DFT results

CH4 adsorbed at the bare (10-10) facet of GaN, non-dissociative adsorption, θ = 1.01 nm⁻² | HSE06-D3//r2SCAN+rVV10 (remark: not checked against measurements) | adsorbate binding energy Eb (more negative = stronger binding): -0.29 eV
gaseous TiCl2I, name: dichloroiodotitanium | binary-encounter-Bethe (BEB) theory on Hartree-Fock orbitals with an ωB97M-V threshold (remark: not checked against measurements; its ionization threshold is unsure; Hartree-Fock's electronic state may differ from DFT's) | maximum total electron-impact ionization cross section: 14.2 Å² | electron energy at which the ionization cross section peaks: 64 eV
amorphous SiN:H network in which H makes up 20% of the atoms (Si44N62H26 cell), one He atom, lowest-energy site in one cell, centered 2.25 Å from the nearest atom of the pristine glass, shortest contact He–H 2.29 Å | r2SCAN on r2SCAN+rVV10 geometries (remark: not checked against measurements; the glass is a bond-switching model) | gas insertion energy E_ins (w.r.t. the free gas, negative for binding): 0.07 eV
hydroxylated m-ZrO2(-111), bridging OH coverage 4.5 nm⁻², reaction MoCl5 → MoCl4* + Cl* at a full inhibitor layer of acetic acid (bound by AcOH + OH* → C2H3O2* + H2O; 4.5 per nm²), 1.33 nm² supercell | optB88-vdW//r2SCAN+rVV10 (remark: not checked against measurements; a surface atom is drawn up, over an unknown barrier; other bonds change too) | final-state energy with products adsorbed, relative to reactants at infinite separation: -1.41 eV
methylated a-SiO2 representing SiOCH, with surface densities of 2.8 nm⁻² for Si-CH3 and 1.4 nm⁻² for OH, (tert-butyl)phosphine adsorbed, 1.45 nm² supercell, gas pressure 10 Pa | transition-state theory on r2SCAN+rVV10 (remark: not checked against measurements; one patch of a glass that a learned potential made; the slab may have a lower form) | log10 θ_mol,eq (fractional, non-reactive) at 250 °C: -7.0
O vacancy with added N near the amorphous HfO2/amorphous InGa3Zn2O8 interface, 0.1 angstroms inside the HfO2 (amorphous) from interface 2 | hybrid DFT (HSE06) (remark: one site in one model) | net spin polarization N↑ − N↓ in charge state -1: 0.00 Bohr magnetons | d(N–Zn), shortest bond of the N atom, q = -1: 1.929 Å | Q(N) from IAO analysis, charge state -1: -1.13 e
O-loss channel forming AsCl⁻ in DEA to gaseous AsOCl | B2GP-PLYP-D3(BJ)//ωB97X-D3(BJ) (remark: not checked against measurements) | thermochemical onset at 0 K: 3.96 eV
amorphous oxide with a metal composition of In:Ga:Zn = 1:1:4, H atom (of a hydroxyl; nearest O at 0.979 and 1.72 Å; its O has Zn at 1.96 Å (which has 4 O), Zn at 1.99 Å (5 O), In at 2.21 Å (4 O)) at interstitial H (charge -1; as a hydroxyl; nearest metals Zn at 2.4 Å, Zn at 2.6 Å, Zn at 2.6 Å, Ga at 2.7 Å and In at 2.7 Å) | HSE06 on r2SCAN geometries (remark: such values missed their lab check, which had only other elements; a learned potential made the glass; the structure isn't a minimum in HSE06; it may ionize in a larger cell; metals trap two of the electrons, and in HSE06 such forms are almost never as stable as charge +1) | C_Q(²H): 0.241 MHz | EFG asymmetry parameter η: 0.03
clean C54-TiSi2(001) surface, reaction Mo(C6H6)2 → C12H11Mo* + H* (by C-H scission), 1.57 nm² supercell, gas pressure 10 Pa | transition-state theory on r2SCAN+rVV10 (remark: this method missed its lab check on sticking probabilities; a lower, reacted state exists; the saddle may be that of another motion; the slab has a lower form) | activation energy for reaction out of the adsorbed state from the Arrhenius equation at 250 °C: 1.52 eV | log10(A / s⁻¹) for the reaction from the adsorbed state at 250 °C: 12.9 | base-10 logarithm of the unimolecular rate constant from the adsorbed state in s⁻¹ at 250 °C: -1.8 | log10 of the backward rate constant (s⁻¹) at 250 °C: -19.8
clean (-111) surface of monoclinic HfO2, ordered monolayer of the thiol C6H6S (R-SH → RS* + H*, R = phenyl, H* on a surface anion), molecules packed at 2.29 per nm², 1 to a cell | BEEF-vdW on rev-vdW-DF2 geometries (remark: not checked against measurements) | per-molecule reaction energy ΔEr (from the uncoated surface and gaseous reactant, ΔEr < 0 favorable): -1.47 eV
amorphous oxide with a metal composition of In:Ga:Zn = 2:1:1, O atom (bonded to 3 In and 1 Ga; 2.96 Å from the defect) at interstitial H (charge -1; as H on metal; nearest metals In at 1.7 Å, In at 2.1 Å, Zn at 2.5 Å, In at 3.2 Å and In at 3.4 Å) | DFT (r2SCAN) (remark: not checked against measurements; a learned potential made the glass; usually not the lowest form at this charge; includes a lasting rearrangement of the glass; without the cell's charged background, about 0.2 eV higher per unit of positive charge; with the core hole its sign may differ) | ΔEB(O 1s, initial state) with respect to the pristine-film O average: 0.31 eV | O 1s BE shift (initial state only, same atom, defective minus pristine): 0.22 eV
amorphous oxide with a metal composition of In:Ga:Zn = 1:2:1, O vacancy (charge +1; the missing O was bonded to 1 In, 2 Ga and 1 Zn; nearest metals Ga at 1.8 Å, In at 1.9 Å, Ga at 2.1 Å, Zn at 2.5 Å and Zn at 3.5 Å) | hybrid DFT (HSE06) (remark: not checked against measurements; a learned potential made the glass) | energy with respect to the mean of the two adjacent charge states (positive means this state is never stable): 1.34 eV
N on O's site in amorphous In-Ga-Zn oxide (In:Ga:Zn = 1:3:2), at an O site originally bonded to Ga at 1.84 Å, Ga at 1.85 Å, Zn at 1.99 Å | hybrid DFT (HSE06) (remark: a learned potential made the glass; not checked against measurements, and a related check on crystals missed; the RPA puts such levels lower in energy; one site in one model) | E_CBM - E(1+/1−): 1.06 eV
tetragonal (P42/nmc) HfO2 with Sr on 6.25% of the cation sites and compensating vacancies on 3.12% of the O sites, clamped to the polar phase's (111) plane at +2% biaxial strain, in its own lowest orientation, one quasi-random Hf30Sr2O62 cell | r2SCAN+rVV10 (remark: this method missed its lab check; the tetragonal cell is distorted, and is tetragonal only on average) | average low-frequency dielectric constant at constant strain: 28.1 | static relative permittivity perpendicular to the film plane, strain held fixed, 4-fold axis inclined about 55° to the normal: 22.7 | minimum principal value of the static relative permittivity tensor at fixed strain: 21.7 | median principal value of the static relative permittivity tensor, constant strain: 28.6 | highest principal component of the static clamped-strain permittivity: 33.9
reactant complex of the gas-phase reaction Ru(C2H5)Cp(CO) + cyclo[NHSiH2NHSiH2] → RuH(cyclo[NSiH2NHSiH2])(C2H5)Cp(CO), singlet; second reactant: a molecular model of a silazane ring of two Si; surface modeled: silicon nitride | PBE0-D3(BJ)//ωB97X-D3(BJ) (remark: not checked against measurements; a structure keeps a stray imaginary mode) | H(298 K) − ΣH(free reactants, 298 K): -109.9 kJ mol⁻¹
cubic C in Fd-3m, sulfur interstitial defect, in the energetically most favorable arrangement on its migration route | hybrid DFT (HSE06) (remark: the same calculation in r2SCAN missed its lab check) | algebraically smallest eigenvalue of Pij, the elastic dipole tensor, in the 0 charge state (positive if the crystal expands): 24.0 eV | P2 (q = 0), elastic dipole tensor eigenvalue with P1 ≤ P2 ≤ P3 (positive for expansion): 34.2 eV | elastic dipole tensor, max. principal value (q = 0, > 0 for expansion): 88.6 eV
gas-phase negative ion formation via e⁻ + SbF2Br → SbFBr + F⁻ | PBE0-D3(BJ)//ωB97X-D3(BJ) (remark: not checked against measurements) | thermochemical onset at 0 K: 1.38 eV
dissociation of adsorbed Al(CH3)I into adsorbed AlI and CH3 on the Al-terminated Al3Ta(110) surface | rev-vdW-DF2 (remark: the saddle has no imaginary mode on a rigid slab; the surface itself rearranges) | length of the breaking Al-C bond in the transition state: 3.81 Å | change in forward activation energy on including zero-point energy: -0.03 eV
a-InGaZnO4, Zn atom (bonded to 5 O; 3.94 Å from the defect) at an O vacancy (charge 0; the missing O was bonded to 3 In and 1 Ga; nearest metals In at 1.8 Å, In at 2.0 Å, In at 2.2 Å, Ga at 2.4 Å and Ga at 3.3 Å) | LAK on r2SCAN geometries (remark: such values missed their lab check; a learned potential made the glass) | electric quadrupole interaction constant C_Q(⁶⁷Zn): 29.8 MHz
splitting of SiH3CH3* into CH3* and SiH3* on the silicon-terminated (021) face of ZrSi2 (c the shortest axis, b the longest) | RPBE//rev-vdW-DF2 (remark: not checked against measurements) | reaction energy with each species adsorbed separately: -1.02 eV
hexafluorobutadiene adsorbed on Ge(100)-(2×1), with one H on each dimer atom, non-dissociative adsorption, θ = 0.78 nm⁻² | r2SCAN+rVV10 (remark: at best metastable, as a reacted form is lower in r2SCAN+rVV10) | net charge of the adsorbed species by Bader partitioning: -0.05 e | vacuum level shift upon adsorption: -0.16 eV
P–K pair (neutral atoms, isolated), lowest-energy state found, zero impact parameter, as a function of c.m. collision energy | scalar-relativistic LDA (remark: not checked against measurements) | distance of closest approach at 1 eV: 1.973 Å | distance of closest approach at 3 eV: 1.744 Å | distance of closest approach at 10 eV: 1.466 Å | distance of closest approach at 30 eV: 1.217 Å | distance of closest approach at 100 eV: 0.950 Å | distance of closest approach at 300 eV: 0.675 Å
zinc-blende GaAs, phosphorus on the gallium site, charge +1, spin 1/2, about C3v symmetry, nucleus: P with 4 As at 2.42 to 2.46 Å, part of the defect, 2.46 Å from the atom with the most spin | PBEsol on HSE06 geometries (remark: the isotropic part lacks core polarization; in a test radical the isotropic part was over 25% off the all-electron value) | isotropic ³¹P hyperfine coupling constant: 2391 MHz | ³¹P anisotropic hyperfine coupling constant b (A∥ = a + 2b): 6.64 MHz
aqueous cleavage of the Si-Si bond of SiH(NH2)2-SiH3 (a cluster model of silicon-rich nitride) by OH⁻, associative pathway, 3 additional explicit waters, etchant concentration 1 mol/L | LC-ωPBE-D3(BJ)/SMD//B3LYP-D4 (remark: this method missed its lab check) | free energy of the product complex with respect to the isolated reactants at 25 °C: -88.0 kJ mol⁻¹
amorphous oxide with a metal composition of In:Ga:Zn = 2:2:1, Ga atom (bonded to 5 O; 3.23 Å from the defect) at interstitial H (charge +1; as a hydroxyl; nearest metals Zn at 2.3 Å, Zn at 2.5 Å, In at 2.7 Å, Ga at 2.9 Å and Ga at 3.0 Å) | DFT (r2SCAN) (remark: such values missed their lab check; a learned potential made the glass; includes a lasting rearrangement of the glass) | ⁷¹Ga QCC (C_Q): 10.9 MHz | EFG asymmetry parameter η: 0.55
CH2CCHC(CH2)O adsorbed on Mo(110) | rev-vdW-DF2 (remark: this method missed its lab check) | formation energy relative to CH4(g), H2O(g) and H2(g): 2.97 eV
gaseous Ga(iPr)2⁻, anion of: diisopropylgallium | ωB97M-V//ωB97X-D3(BJ) | lowest-energy spin multiplicity: 1
otherwise clean In0.25Ga0.75N(10-10) surface, reaction Mg(C5H5)2(g) + NH2* → NH(MgC5H5)* + C5H6(g) (exchange with a surface group; the two bonds swap partners) at a surface Ga atom, next to an H-covered N atom, in-plane cell area 1.39 nm² | rev-vdW-DF2//r2SCAN+rVV10 (remark: not checked against measurements; a higher saddle may lie on the way; a lower path may exist; one random arrangement of the alloy; the saddle covers only a later part of the step) | overall activation energy, largest rise from any state to a later one, with desorption included: 2.00 eV
iron atom replacing tungsten in a free-standing 2H-WS2 monolayer | hybrid DFT (HSE06) (remark: may be a broken-symmetry spin state; such sites, shapes and spins missed their lab check) | net magnetic moment from spin at q = +1: 1 Bohr magnetons | net magnetic moment from spin at q = 0: 2 Bohr magnetons
β-Si3N4 in P63/m, boron on the silicon site next to a hydrogen interstitial defect, N↑ − N↓ equivalent to 0 μB at q = 0 and 1 μB at q = -1, higher-lying local minimum at q = -1 | DFT (r2SCAN) (remark: it has rearranged away from the named sites; one charge is never the lowest (negative U); one vibration describes it poorly; from an extrapolated curve; such barriers missed their lab check, and real ones can be far lower) | classical electron-capture energy barrier from the crossing of the configuration-coordinate curves, initial charge 0: 0.25 eV | nonradiative electron capture barrier in the Marcus approximation, charge state 0 before capture: 0.11 eV | ΔEb for h⁺ capture (Marcus), initial charge state -1: 1.92 eV
cubic intermetallic PtAl in P213, self-supporting film (orientation (111), thickness 1.13 nm), asymmetric slab of 16 atomic layers, Pt-terminated top surface cut 0.87 Å above the next Al layer, T = 300 K, transport along [10-1] | PBEsol + non-self-consistent spin-orbit coupling on rescaled r2SCAN geometries (remark: not checked against measurements) | width-normalized ballistic conductance at ΔEF = -0.2 eV: 3.12 G₀/nm | width-normalized ballistic conductance at ΔEF = -0.1 eV: 2.82 G₀/nm | width-normalized ballistic conductance at ΔEF = +0.1 eV: 3.58 G₀/nm | width-normalized ballistic conductance at ΔEF = +0.2 eV: 3.20 G₀/nm
clean (110) facet of W, SiH2I2 adsorbed on a full inhibitor layer of butanethiol (bound by BuSH → C4H9* + S* + ½ H2; 2.7 per nm²), 1.48 nm² supercell | transition-state theory on r2SCAN+rVV10 (remark: not checked against measurements; with estimated vibrations) | log10 of the molecular desorption rate constant in s⁻¹ at 250 °C: 12.5